Task: estimate the r²SCAN result for Y$_2$RhAl$_8$ [No. 123].
Answer: nearest neighbours (Rh–Al) 2.52 Å, nearest neighbours (Al–Al) 2.69 Å and nearest neighbours (Y–Al) 3.00 Å

Q: What does r²SCAN give for Pd$_5$P [No. 12]?
A: The nearest neighbours (Pd–P) is 2.27 Å.